When C5FeO5 (C2/c) (P = 1.5 GPa) is calculated with LDA+U, the mean electron mass is 3.56 m_e. We ran MS2 on BaPbGe2O6 (Fm-3m) (on the lattice of SrPbGe2O6) and found that its density of states within about 0.2 eV of the Fermi level is 0.070 states/eV per atom. When NiNbO3 (R-3c) is calculated with PET-OMat-S (machine-learned potential) (remark: without LO-TO splitting), the top optical phonon is 743 cm-1. When P3Cl14Br (I4/m) ([110] axis strained uniaxially by -3%) is calculated with PET-OMAD-S+D3(BJ) (machine-learned potential), the volume is 23.8 Å³/atom. We ran r2SCAN on BaAl2SnO6 (P4/mmm) and found that its volume is 10.7 Å³/atom. When In4AlP3As2 (Imm2) is calculated with r2SCAN50, the calculated band gap is 3.30 eV. We ran PBEsol on Ca2MgAu4Ga3 (P-4m2) and found that its volume is 20.4 Å³/atom. When Y4AlS3 (I4/mmm) (keeping the Y4InS3 lattice) is calculated with PBEsol, the elastic constant C33 is 188.6 GPa, the elastic constant C44 is 32.82 GPa, the Poisson's ratio (Hill average) is 0.233, the longitudinal speed of sound in a polycrystal is 5.524 km/s, the transverse speed of sound in a polycrystal is 3.260 km/s and the elastic Debye temperature is 380.9 K.